crystal & symmetry & method & remark & ΔE_mix vs. I41/amd ZrSiO4 and I41/amd ZrGeO4 [meV per atom] \\
\hline
tetragonal Zr2SiGeO8 & I-4m2 & hybrid DFT (HSE06) & doubtful: it includes the strain energy of another functional's geometry & 5.627 \\